DFT results

krypton (Fm-3m, No. 225), at 2 GPa by DFT (r2SCAN) => absorption edge at α = 10 μm⁻¹ 8.912 eV, reflectance at 589 nm 4.275 %, 589 nm refractive index 1.521, imaginary refractive index (589 nm) 0.000, 193 nm refractive index 1.645, imaginary refractive index (193 nm) 0.000 [measured: Kr (solid, Fm-3m) at ambient pressure: refractive index 1.346 (at 546.1 nm, solid at the triple point)]